Calculated properties

amorphous ternary oxide containing gallium and zinc in a mole ratio of 1 to 2, Zn atom (bonded to 4 O; 1.91 Å from the defect) at an O vacancy (charge 0; the missing O was bonded to 4 Zn; nearest metals Zn at 1.5 Å, Zn at 1.6 Å, Zn at 1.9 Å, Zn at 2.2 Å and Zn at 3.1 Å) by HSE06 on r2SCAN geometries (remark: such values missed their lab check; a learned potential made the glass) → nuclear quadrupole coupling constant C_Q of ⁶⁷Zn 14.9 MHz
reaction TiCpCl2* → TiCl2* + (Cp)* on Si-terminated TiSi(210) (axes b < c < a) by RPBE//rev-vdW-DF2 (remark: this method puts whole depositions too far uphill) → reaction energy for separately adsorbed reactants and products 0.48 eV
Si dangling bond with two Si and one O back bonds near the Si(001)/SiO2 interface, 1.2 Å into the Si from interface 1, total charge 0, reaction: Si-H → bare Si + H on a nearby anion by r2SCAN + transition-state theory with a kT/h prefactor (remark: one path at one site in one model; the same calculation in HSE06 missed its lab check) → log10 of the ZPE-corrected forward rate constant in s⁻¹ at 125 °C -23.8, log10 of the ZPE-corrected forward rate constant in s⁻¹ at 400 °C -8.5
GaN(0001) with θ(Cl) = 3/4 ML, 1 ML being one per top Ga, one impact of a neutral 25 eV Xe atom, incidence ⊥ surface, Cl 1.42 Å off the incident axis at height 1.8 Å, Ga 0.16 Å off it at depth 0.1 Å, slab T = 0 K, depth from the top host atom (+ below, − above) by r2SCAN molecular dynamics (remark: one trajectory, not a mean) → instantaneous projectile kinetic energy (t = 1.3 fs) 25.04 eV, instantaneous projectile kinetic energy (t = 11.6 fs) 24.98 eV, instantaneous projectile kinetic energy (t = 22.3 fs) 24.45 eV, instantaneous projectile kinetic energy (t = 33.1 fs) 22.12 eV, instantaneous projectile kinetic energy (t = 46.7 fs) 16.09 eV, instantaneous projectile kinetic energy (t = 62.3 fs) 11.87 eV
reaction Ni(CH2CHCH2)(Cp)* → Ni(CH2CCH2)(Cp)* + H* on Ni-terminated δ-Ni2Si(100) (axes b < a < c) precovered with 1.9 CH2CHCH2 per nm², A = 1.05 nm² by harmonic transition-state theory on optB88-vdW//rev-vdW-DF2 (remark: the same calculation in rev-vdW-DF2 missed its lab check on clean surfaces' barriers; the layer rearranges into a higher form than its reference, and a lower one may exist; close to its periodic image, so may depend on the cell's size; DFT didn't follow the whole path; may be too fast, as any rise to the separated fragments isn't counted) → base-10 logarithm of the reaction probability per incident gas molecule at 300 °C, if not blocked by the layer 0.0
β-Si3N4 in No. 176, C_Si-B_Si, total magnetic moment 1 μB for q = 0 and 0 μB for q = -1, metastable configuration at q = 0 by HISS (remark: the pair isn't bound at some charges; such values missed their lab check) → vertical optical emission energy, conduction band to defect, charge 0 before capture 4.29 eV, vertical absorption energy for exciting an electron from the defect at charge -1 to the conduction band 6.28 eV, vertical transition energy for radiative hole capture, initial charge state -1 0.34 eV, Franck-Condon photoionization energy for hole release from charge 0 2.34 eV
amorphous form of Ga2O3, Ga atom (neighbours O at 1.84, 1.89, 1.91, 1.94 and 2.12 Å; nearest metal Ga at 2.84 Å; 1.95 Å from the defect) at an O vacancy (charge +2; the missing O was bonded to 3 Ga; nearest metals Ga at 1.9 Å, Ga at 1.9 Å, Ga at 2.0 Å, Ga at 3.1 Å and Ga at 3.2 Å) by LAK on r2SCAN geometries (remark: such values missed their lab check; a learned potential made the glass) → ⁷¹Ga C_Q -16.5 MHz, electric field gradient asymmetry parameter 0.81
hydroxylated α-cristobalite SiO2(101) (single silanols, 4.9 OH/nm²), reaction O-B(OiPr)2* + H2O → O-B(OH)(OiPr)* + iPrOH (co-reactant's ligand exchange; following O-H* + B(OiPr)3 → O-B(OiPr)2* + iPrOH; the grafted B is bonded to one O of the surface), simulation cell of area 1.63 nm² by rev-vdW-DF2//r2SCAN+rVV10 (remark: not checked against measurements) → energy of adsorption of the unreacted species (exothermic taken as negative) -0.60 eV, reaction energy from separated reactants to separated products 0.56 eV, reaction energy from separated reactants to separated products at the most favorable site found 0.17 eV, net energy change for adsorption plus surface reaction, starting from separated reactants and excluding product desorption -0.34 eV, gaseous product desorption energy 0.90 eV
F atom adsorbed on the mixed Al/Rh-terminated RhAl(110) surface with 9.9 F/nm² preadsorbed, A = 1.01 nm² by RPBE//rev-vdW-DF2 (remark: the same calculation in rev-vdW-DF2 missed its lab check on clean surfaces; the surface itself rearranges; the layer rearranges into a lower form than its reference; the layer has a lower arrangement that the search missed; the search may have missed a lower arrangement of the layer; may include a further rebuilding of the surface) → Ead (negative = bound) -4.14 eV, weakening of adsorption relative to the clean surface (positive if weaker) 0.16 eV
amorphous Ta2O5 with a surface OH density of 4.7 nm⁻², N atom (in C8H19N2Ta; bonded to 2 C and Ta) of the adsorbed product of the step O-H* + O-Ta(NtBu)(NEt2)2* → (O)2Ta(NtBu)(NEt2)* + HNEt2 (earlier: Ta(NtBu)(NEt2)3 binds at O-H and loses NEt2 as HNEt2), adsorbed at an areal density of 0.79/nm² by HSE06 ΔSCF on r2SCAN+rVV10 geometries (remark: not checked against measurements; one small patch, and a learned potential made the glass; the surface is metastable, as it has a lower form; the product may have lower forms) → ΔBE(N 1s) relative to N coordinated to 2 C and one Ta in gaseous Ta(NtBu)(NEt2)3 -0.38 eV
bare (0001)-oriented ruthenium surface, N atom (bonded to 2 C and W) of intact adsorbed W(NtBu)2(NMe2)2, adsorbed at an areal density of 0.63/nm² by PBEsol ΔSCF on r2SCAN+rVV10 geometries (remark: its lab check passed, but had no case like this; partly dissociated, with a bond stretched by over 18%; at best metastable, as a reacted form is lower) → N 1s core-level binding energy relative to EF (calibrated against one experimental peak) 398.24 eV
pristine InP(110) surface, etch step CH2F2(g) → CH2F (on 1 P) + F (on 1 In) (CH2F2 breaking its C-F bond), cell area 1.47 nm² by transition-state theory on ωB97M-V//r2SCAN+rVV10 (remark: not checked against measurements) → log10 of the rate per vacant site in s⁻¹ for barrier crossing from the gas phase, 1 Torr and 25 °C -10.7, log10 of the rate per vacant site in s⁻¹ for barrier crossing from the gas phase, 1 Torr and 250 °C -5.4, log10 of the rate per vacant site in s⁻¹ for barrier crossing from the gas phase, 1 Torr and 600 °C -2.3, log10 of the rate coefficient in s⁻¹ for crossing the activation barrier from the adsorbed state, 25 °C -6.8, log10 of the rate coefficient in s⁻¹ for crossing the activation barrier from the adsorbed state, 250 °C 1.1, log10 of the rate coefficient in s⁻¹ for crossing the activation barrier from the adsorbed state, 600 °C 5.4
amorphous ternary oxide containing gallium and zinc in a mole ratio of 5 to 1, O atom (neighbours Ga at 1.82 Å (which has 4 O), Ga at 1.94 Å (4 O), Ga at 1.94 Å (5 O); H at 2.29 Å; 2.29 Å from the defect) at an O vacancy with one H 2.2 Å away (charge -1; as H on metal; the missing O was bonded to 2 Ga and 1 Zn; the metals nearest to the vacant site are Ga at 1.4 Å, Ga at 1.6 Å, Zn at 2.4 Å, Ga at 2.7 Å and Zn at 3.1 Å) by HSE06 on r2SCAN geometries (remark: such values missed their lab check; a learned potential made the glass; metals trap two of the electrons) → ¹⁷O NMR quadrupolar coupling parameter C_Q 5.63 MHz, electric field gradient asymmetry parameter 0.38
dimerized Si(100) (2×1) fully covered by OH/H pairs, one per dimer, with the OH groups in line along one side of the row, B atom (bonded to 3 C, and to O of the surface) of intact adsorbed BMe3, adsorbed at an areal density of 0.85/nm² by r2SCAN ΔSCF on r2SCAN+rVV10 geometries (remark: its lab check passed, but had no case like this; the surface is metastable, as it has a lower form) → B 1s binding energy (referenced to the vacuum level of the adsorbate-free surface, calibrated to one measured line) 193.50 eV
dissociation of adsorbed H2O2 into adsorbed OOH and H on CH2CHCHCH2-precovered Mo(110) (1.8 CH2CHCHCH2 per nm²), A = 1.12 nm² by RPBE//rev-vdW-DF2 (remark: the layer has a lower arrangement that the search missed; only an estimate, as no saddle converged; a reactant or product has no intact minimum) → transition-state energy referenced to the vapour-phase reactant 0.21 eV
wurtzite AlN in No. 186, Mg_Al-Mg_Al, charge 0, spin 1, about Cs symmetry, nucleus: Al with 4 N at 1.89 to 1.90 Å, 5.76 Å from the atom with the most spin by DD-PBE0 on HSE06 geometries (remark: the isotropic part lacks core polarization) → a_iso(²⁷Al) 4.33 MHz, axial part b of the aluminum-27 hyperfine interaction (A∥ = A_iso + 2b) 0.26 MHz